Q: What does optB88-vdW//rev-vdW-DF2 give for the surface reaction CH<sub>2</sub>C(CH)CH<sub>2</sub>* + O* ⟶ CH<sub>2</sub>C(C)CH<sub>2</sub>* + OH* on the Ru(10-11) slab (remark: the same calculation in rev-vdW-DF2 missed its lab check)?
A: The barrier height from the separately adsorbed reactants is 1.21 eV.

Q: What does rev-vdW-DF2 give for the reaction PhEt* + O* → cyclo[C(CHCH3)CHCHCHCHCH]* + OH* on Mo(111) (PhEt: ethylbenzene) (remark: this method missed its lab check)?
A: The barrier height from the separately adsorbed reactants is 0.72 eV.